DFT results

V_Hf in monoclinic HfO2 (space group #14) (total magnetic moment 1 μB for q = -1 and 0 μB for q = -2, metastable configuration at q = -2) was studied in DD-r2SCAN + one-dimensional multiphonon theory with HSE06 coupling (remark: one charge is never the lowest (negative U); one vibration describes it poorly; the host also self-traps holes; from an extrapolated curve; near or past the s-wave limit, so it only shows fast capture; such values missed their lab check badly, and real capture can be far faster), where its σ_p(T = 300 K) for direct multiphonon capture of a hole at a defect of charge -2 equals 3.4e-16 cm².
the binding of C3H2O4²⁻ to [Cu(H2O)4]⁺ in water to give [Cu(C3H2O4)(H2O)2]⁻ and 2 H2O (ligand, in any protonation state: malonate) was studied in PBE0-D3(BJ)/SMD//B3LYP-D4 with no outer waters (remark: the same calculation in ωB97M-V/SMD missed its lab check; the method's mean absolute error on like measurements is 8.8 log units), where its log K for binding at 25 °C equals 7.7.
Within RPBE + transition-state theory with a kT/h prefactor, a Si dangling bond (backed by two C and one N) near the interface of nitrided SiO2 on 4H-SiC(11-20) (0.6 Å into the 4H-SiC from interface 1, total charge 0, reaction: Si-H + HF → Si-F + H2) (remark: one path at one site in one model; the products have a lower arrangement; not checked against measurements) is found to have a log10 of the backward rate constant in s⁻¹, including ZPE correction, at 125 °C of -7.2 and a log10 of the backward rate constant in s⁻¹, including ZPE correction, at 400 °C of 1.2.
the gas-phase dissociation IrCp(CO)(NCMe)⁻ (in loosely held pieces) → IrCp(NCMe)⁻ + CO (NCMe: acetonitrile) was studied in ωB97M-V//ωB97X-D3(BJ) (remark: not checked against measurements), where its ΔE_diss(0 K) equals 2.46 eV.
Within r2SCAN+rVV10//rev-vdW-DF2, the elementary step Al(CH3)3F* → Al(CH3)3* + F* on the Al-terminated (110) surface of γ-TiAl (remark: the same calculation in rev-vdW-DF2 missed its lab check; the surface itself rearranges; DFT didn't follow the whole path; the slab's lower magnetic state isn't used; further bonds break past the saddle) is found to have a transition-state energy relative to the adsorbed reactant of 0.71 eV.
Within rev-vdW-DF2//r2SCAN+rVV10, acetic acid adsorbed on fluorinated α-Al2O3(0001), with 15.3 bridging F per nm² (intact molecule, surface coverage 0.73 nm^-2) (remark: not checked against measurements) is found to have an E_ads (negative for stable adsorption) of -0.25 eV.
A C atom (in C2H5; bonded to 3 H and C) of reacted C2H4 (turned into C2H5 (with H from the slab, on Si)) on Si(111), with one H on each top Si atom (coverage 0.87 per nm²) was studied in r2SCAN+rVV10 (remark: other products may be lower), where its C-H bond distance equals 1.09 Å, its C-C bond distance equals 1.53 Å and its z coordinate relative to the highest non-hydrogen atom of the slab without adsorbate equals 2.8 Å.
The reaction Zr* + 4 F* + Sn(acac)2(g) → Zr vacancy + ZrF3(acac)(g) + SnF(acac)(g) at a top Zr atom (originally bonded to 6 F) on β-ZrF4 (100) surface (cell area 1.54 nm²) was studied in r2SCAN+rVV10 (remark: this method missed its lab check on which materials etch), where its total reaction energy per atom removed equals 2.99 eV.